Simulation summary

* Mo$_{2}$Ti$_{2}$CN in #44, (010) surface, 8.4 Å film: GGA-PBEsol surface formation energy 2.20 J m-2
* Ag$_{3}$Co$_{4}$Ir in #156, (11-20) surface, 5.3 Å film: HSE (remark: doubtful: it includes the strain energy of another functional's geometry) surface formation energy 1.49 J m-2
* CdCaPH in #186, (11-20) surface, 8.4 Å film: PET-MAD-S 1.6 (machine-learned potential) surface formation energy 0.75 J m-2
* Al$_{2}$GaFe$_{3}$ in #123, (101) surface, 10.8 Å film: GGA-PBEsol surface formation energy 2.32 J m-2
* In$_{4}$Ag in #87, (100) surface, 6.9 Å film: HISS (remark: doubtful: it includes the strain energy of another functional's geometry) surface formation energy 0.39 J m-2
* Ga3Al2As4Sb in Cm, (010) surface, 4.1 Å film: HSE surface formation energy 0.53 J m-2
* Cu$_{2}$Co in #187, (11-20) surface, 4.9 Å film: GGA-PBEsol surface formation energy 2.20 J m-2
* Co4Ni5 in I4/mmm, (100) surface, 11.0 Å film: HSE (remark: doubtful: it includes the strain energy of another functional's geometry) surface formation energy 1.91 J m-2
* NaAlF4 in Cmcm, (110) surface, 10.6 Å film: r²SCAN surface formation energy 0.68 J m-2
* SnPdAg$_{2}$F$_{8}$ in #2, (110) surface, 3.7 Å film: GGA-PBEsol surface formation energy 0.08 J m-2
* Pt$_{8}$Mg in #139, (110) surface, 11.7 Å film: GGA-PBEsol surface formation energy 2.17 J m-2
* LiAuH2 in R-3m, (11-20) surface, 7.8 Å film: PET-OMAD-S (machine-learned potential) surface formation energy 0.41 J m-2
* AuBa$_{2}$Se in #59, (001) surface, 9.4 Å film: HSE (remark: doubtful: it includes the strain energy of another functional's geometry) surface formation energy 0.51 J m-2
* SnCuPd$_{4}$ in #12, (010) surface, 17.2 Å film: r²SCAN surface formation energy 1.54 J m-2
* Ti$_{3}$WC$_{4}$ in #139, (100) surface, 6.4 Å film: GGA-PBEsol surface formation energy 1.73 J m-2
* In$_{3}$BiS$_{6}$ in #11, (010) surface, 7.7 Å film: HSE (remark: doubtful: it includes the strain energy of another functional's geometry) surface formation energy 0.34 J m-2
* Sn$_{2}$Au$_{3}$Sr in #12, (100) surface, 8.3 Å film: DFT-LDA (remark: doubtful: it includes the strain energy of another functional's geometry) surface formation energy 0.93 J m-2
* TiSrO$_{3}$ in #148, (11-20) surface, 8.0 Å film: MACE-MPA-0 (machine-learned potential) surface formation energy 0.58 J m-2
* CuPd$_{3}$Pt$_{2}$ in #123, (110) surface, 5.8 Å film: GGA-PBEsol surface formation energy 2.05 J m-2
* Mo$_{3}$Nb$_{2}$ in #12, (100) surface, 6.5 Å film: r²SCAN surface formation energy 2.98 J m-2
* SnIn$_{2}$Br$_{2}$I$_{2}$ in #12, (001) surface, 15.0 Å film: r²SCAN surface formation energy 0.12 J m-2
* Zn$_{2}$Hf$_{3}$ in #123, (110) surface, 9.1 Å film: vdW-DF2 (remark: doubtful: it includes the strain energy of another functional's geometry) surface formation energy 1.39 J m-2
* Zn$_{6}$AgZr$_{2}$ in #191, (11-20) surface, 7.6 Å film: SevenNet-0 (machine-learned potential) surface formation energy 1.17 J m-2
* AlGa$_{2}$BAs$_{4}$ in #8, (010) surface, 3.8 Å film: r²SCAN+rVV10 surface formation energy 0.67 J m-2